First-principles data

arcanite (K2SO4)
functional: BEEF-vdW
formation energy: -1.9 eV per atom
experimental value: formation enthalpy = -1437.8 kJ/mol, or -2.1288 eV/atom (arcanite, 298 K)